r2SCAN+rVV10 gives Zn and Ti co-doped wurtzite Al0.75Sc0.25N (8.33% and 8.33% of cation sites, respectively) (0 GPa, one Al28Sc12Ti4Zn4N48 quasirandom supercell, spatially uniform +P to −P switching through P6_3/mmc) (remark: not checked against measurements) a barrier height for polarization switching of 77.9 meV per formula unit, an energy of the switched state relative to the initial state, with the dopant sites unchanged of 8.6 meV per formula unit and a half of the polarisation reversal 2P_s along the c-axis of 111.9 μC cm⁻².
HSE06 on r2SCAN+rVV10 geometries gives polar orthorhombic (Pca21) HfO2 with Sr on 6.25% of the cation sites and W on 6.25% of the cation sites (stress-free, one quasi-random Hf28Sr2W2O64 cell, uniform polarization reversal through the tetragonal structure) (remark: not checked against measurements) a barrier height for polarization switching of 27.1 meV per formula unit.